formula & symmetry & theory & remark & result \\
\hline
BaFeAl$_3$ & Pm$\bar{3}$m & AM05 & - & N(E) within ~0.4 eV of E$_F$ 0.389 states/eV per atom \\
Ca$_{10}$N$_4$Se$_3$S & P1 & PBEsol & doubtful & reciprocal of the direction-averaged inverse hole effective mass 0.595 m_e \\